DFT results

crystal & symmetry & system & functional & remark & change in volume [%] \\
\hline
KGdIr2S6 & P4/mmm & at 4 GPa & PBE & doubtful & -3.968 \\
fcc copper & - & at a pressure of 8 GPa & PBEsol & doubtful & -4.254 \\
C3Si5 & R3m & at a pressure of 1 GPa & PBE+D3(BJ) & - & -0.760 \\
intermetallic TaAl2 & P6222 & at a pressure of 8 GPa & PBEsol & - & -5.196 \\
Hf3Zr3Al6C10 & P3m1 & at 10 GPa & PBE & - & -4.473 \\
zirconium orthogermanate (ZrGeO4) & P-4m2 & at a pressure of 6 GPa & PBEsol & - & -3.266 \\
CGeSi2 & P3m1 & at a pressure of 4 GPa & PBEsol & - & -3.753 \\
lead ruthenium phosphide PbRuP2 & R3m & at a pressure of 8 GPa & PBEsol & - & -8.402 \\